Computed values

Crystal	Symmetry	Case	Method	Remark	Result
Zn2MgRb2Se4	#12	Cu_Mg defect, 1/4 substitution	PBEsol	-	substitution energy 2.9 eV
TiMoNi2Al4	Pmm2	neutral Ni vacancy (next to 6 Al, 4 Ni and 2 Ti), 32-atom cell, from the pure elements	PBEsol	-	E_f 1.4 eV
TiV2Mn	Immm	(100) surface, 5.8 Å film	SevenNet-0 (machine-learned potential)	-	surface energy σ 2.6 J/m²
Sn2Cu5Sc	#123	V_Sn× defect (12-fold site), supercell size: 32 atoms, reference: pure elements	LDA	doubtful: it includes the strain energy of another functional's geometry	E_f 3.2 eV
CuAuCs2Se2	#12	Au_Cs× defect, supercell of 36 atoms	PBEsol	-	mean outward relaxation of the nearest neighbours around the defect -0.015 Å; max. displacement of host atoms 0.697 Å
KInCl3	R-3	Pb substituting for In (site 2 of 2), 12.5% Pb	r2SCAN+rVV10	-	theoretical max. energy gap near EF 1.777 eV; theoretical energy gap between occupied and unoccupied states 0.000 eV
BaPtGa3	I4mm	-	PET-MAD-S 1.6 (machine-learned potential)	-	c44 34.24 GPa; Poisson's ratio (Hill) 0.307; polycrystalline P-wave velocity 3.593 km/s; transverse elastic wave velocity in the polycrystal 1.895 km/s; elastic Debye temperature θD 225.5 K
pyrite-type magnesium ditelluride (110) surface	-	12.4 Å thick film	PET-OMat-S (machine-learned potential)	-	surface energy σ 0.4 J/m²
In2NP	Cm	neutral O interstitial, 36-atom cell, from the pure elements	MACE-MPA-0 (machine-learned potential)	doubtful	E_f -1.8 eV
Sc2BaSe4O12	#2	Ga_Se defect (site 2 of 2), 1/8 substitution	r2SCAN	-	total spin magnetic moment of the cell 1 Bohr magnetons; highest spin moment of any atom 0.137 Bohr magnetons
Mg2Zn3S2Te3	R3m	(11-20) surface, 6.3 Å film	HSE06	-	electron affinity (EA) 3.1 eV
V2WSi2	P4/mbm	(100) surface, 12.9 Å film	r2SCAN	-	mean distance to the closest neighbouring atom 2.427 Å; distance between the top and bottom atomic planes of the slab 11.59 Å; minimum nearest-neighbour distance 2.357 Å